{"formula": "AlGaInP₃", "sg": "No. 44", "xc": "PET-OMAD-S (machine-learned potential)", "remark": "without LO-TO splitting", "ω_max(Γ) [cm⁻¹]": 422}
{"formula": "Mg₂SeTe₃Zn₂", "sg": "No. 25", "case": "+5.4% [001]/[010] shear strain", "xc": "PET-MAD-S 1.6 (machine-learned potential)", "remark": "without LO-TO splitting", "ω_max(Γ) [cm⁻¹]": 287}
{"formula": "O₆PbSr₂Zr", "sg": "No. 38", "xc": "MACE-MPA-0+D3(BJ) (machine-learned potential)", "remark": "without LO-TO splitting", "ω_max(Γ) [cm⁻¹]": 708}
{"formula": "AlAsGaSb", "sg": "No. 156", "xc": "DFT-r2SCAN", "remark": "without LO-TO splitting", "ω_max(Γ) [cm⁻¹]": 325}
{"formula": "hexagonal close-packed osmium", "xc": "PET-OMat-S (machine-learned potential)", "remark": "without LO-TO splitting", "ω_max(Γ) [cm⁻¹]": 206}
{"formula": "ThPdSn", "sg": "F-43m", "xc": "DFT-PBEsol", "remark": "without LO-TO splitting", "ω_max(Γ) [cm⁻¹]": 140}
{"formula": "HfN (hafnium nitride)", "sg": "No. 194", "xc": "DFT-PBEsol", "remark": "without LO-TO splitting", "ω_max(Γ) [cm⁻¹]": 667}
{"formula": "HfZr", "sg": "No. 187", "case": "+3% (0001) biaxial strain", "xc": "PET-MAD-S 1.6 (machine-learned potential)", "remark": "without LO-TO splitting", "ω_max(Γ) [cm⁻¹]": 137}